Calculated properties

an estimate of Ce³⁺'s light (r2SCAN+U ΔSCF and a learned potential's force constants, scaled to measurement) predicts that LaGdCl6 [R3, #146] has a predicted energy of the 5d–4f luminescence of Ce³⁺ of 3.51 eV.